DFT results

## tetragonal Mn$_{4}$Al$_{4}$Si$_{3}$Ge (I4mm), ferromagnetic
DFT (r2SCAN) results
remark: doubtful
enthalpy of formation: -0.3 eV/atom

## MnPt10 (C2/m)
PET-OMat-S (machine-learned potential) results
enthalpy of formation: -0.1 eV/atom